DFT results

KBaI3 in Cmcm, No. 63
functional: DFT-PBEsol
cell volume per atom: 46.0 Å^3/atom

LaWO4 in Cmmm
functional: DFT-r2SCAN
cell volume per atom: 14.4 Å^3/atom

Si2GeSn in R-3m, No. 166
functional: DFT (LDA)
cell volume per atom: 23.2 Å^3/atom

KNaCdTe2 in I-4m2, No. 119
functional: SCAN+rVV10
cell volume per atom: 32.9 Å^3/atom